formula; symmetry; method; computed band-gap energy [eV]
ScInW₂N₆; Pm; vdW-DF3-opt2; 1.24